Calculated properties

Formula	Space group	System	Functional	Remark	Result
amorphous mixed oxide of indium, gallium and zinc in the atomic proportions 10:1:1	-	O atom (of a hydroxyl; neighbours Ga at 1.94 Å (which has 5 O), In at 2.31 Å (4 O), In at 2.52 Å (6 O); H at 0.992 Å; 0.99 Å from the defect) at interstitial H (charge -1; as a hydroxyl; nearest metals Ga at 2.5 Å, In at 2.7 Å, In at 2.9 Å, In at 2.9 Å and In at 2.9 Å)	HSE06 ΔSCF on r²SCAN geometries	a learned potential made the glass; metals trap two of the electrons, and in HSE06 such forms are almost never as stable as charge +1; without the cell's charged background, about 0.2 eV higher per unit of positive charge	O 1s core-level shift (CLS) from the mean O binding energy in the pristine film 0.62 eV
diffusion of the Al vacancy along the coincidence interface of Al3Sc(111) with N-terminated wurtzite AlN(000-1)	-	surface cell ratio 4:13, misorientation 13.9°, ε1 = 3.2% and ε2 = 3.2% in AlN	DFT (r2SCAN)	this method missed its lab check; an idealized interface	migration barrier along [10$\bar{1}$] 0.93 eV; migration barrier along [$\bar{1}$2$\bar{1}$] 0.95 eV; lowest-direction migration energy relative to bulk -0.13 eV; migration barrier in the easiest direction minus the bulk's, plus the segregation energy -0.87 eV
corundum (aluminum(III) oxide)	-	complex formed by magnesium incorporated on the aluminum sublattice and nitrogen incorporated on the oxygen sublattice, charge +1, spin 1/2, about C1 symmetry, nucleus: N with 1 O at 1.42 Å, 2 Al at 1.93 to 2.06 Å and 1 Mg at 2.15 Å, part of the defect and with the most spin	hybrid DFT (HSE06)	-	isotropic hyperfine parameter A$_{iso}$ of ¹⁴N 31.3 MHz; axial part b of the ¹⁴N hyperfine interaction (A∥ = a$_{iso}$ + 2b) 39.6 MHz; ¹⁴N nuclear quadrupole coupling constant -7.55 MHz; electric field gradient asymmetry parameter 0.52; atomic spin population (Voronoi partitioning) 0.740 electrons; s-orbital spin population in the atom's PAW sphere 0.021 electrons
orthorhombic nickel monosilicide	Pnma, orthorhombic	Cu randomly substituted for Ni, Ni-site fraction 12%, overall site fraction 6.2/100	DFT (PBEsol)	-	root mean square deviation (RMSD) of atomic positions from the lattice sites 0.05 Å; greatest principal strain in any simulation cell with respect to the perfect crystal of equal volume, uncertain by ≤2 points 2.8 %